Computed values

- Zr4PtGa3 in #25, Au substitutional on Pt, 1 out of 4: r2SCAN+SOC (remark: doubtful: it includes the strain energy of another functional's geometry) substitution energy E_sub 1.03 eV
- TaRhAl2 in #123, W substitutional on Ta, 1 out of 8: vdW-DF2 (remark: doubtful: it includes the strain energy of another functional's geometry) substitution energy E_sub 0.75 eV
- L12-ordered Au3Cu, vanadium substitutional on Au, 1 out of 24: r2SCAN substitution energy E_sub 0.04 eV
- B1 quicklime, Sr substitutional on Ca, 1 out of 27: MACE-MPA-0+D3(BJ) (machine-learned potential) substitution energy E_sub 0.82 eV
- Mg3Zn4Se7 in #160, As substitutional on Se (site 7 of 7), 1 out of 21: r2SCAN substitution energy E_sub 3.06 eV
- Cs2TaSBr5 in #107, I substitutional on Br (site 2 of 2), 1 out of 20: vdW-DF2 (remark: doubtful: it includes the strain energy of another functional's geometry) substitution energy E_sub 0.62 eV
- TiV3C2P2 in #156, S substitutional on P (next to 3 Ti and 3 V), 1 out of 8: r2SCAN substitution energy E_sub -0.51 eV
- KYIn2Cl6 in #146, Sr substitutional on Y, 1 out of 4: SevenNet-l3i5 (machine-learned potential) substitution energy E_sub 0.53 eV